Simulation summary

With LAK on r²SCAN geometries, we obtain for a Ga atom (bonded to 4 O; 3.38 Å from the defect) at an O vacancy holding one H (charge +1; as H on metal; the missing O was bonded to 2 In and 1 Ga; nearest metals Ga at 1.9 Å, In at 2.3 Å, In at 2.6 Å, Zn at 2.8 Å and In at 3.1 Å) in InGaZnO₄ quenched into the amorphous state at 270 K ps⁻¹ (remark: such values missed their lab check; a learned potential made the glass) a ⁷¹Ga NMR quadrupolar coupling parameter C_Q of 15.1 MHz.